r²SCAN+rVV10 predicts that AlH3(NMe3) adsorbed on bare CoSi2(111), ending in a Si-Co-Si trilayer (molecular adsorption, coverage 0.91 nm⁻²) (remark: at best metastable, as a reacted form is lower in r2SCAN+rVV10) has a largest change in C-N bond length on adsorption of 0.010 Å.